Computed values

At the r2SCAN level, the (0 0 1) surface plane of Y-Ni-Al compound YNiAl2 (space group Cmcm) (top layer Al, then YNi) shows a vertical relaxation of surface aluminum (negative towards the centre of the slab) of -0.12 angstrom.

According to r2SCAN, the C–H complex (C_O–H_i) in baddeleyite (ZrO2) (remark: C_O–H_i(+5) may not be converged) has a charge-state transition level (5+/3+) referenced to the VBM of 1.43 eV.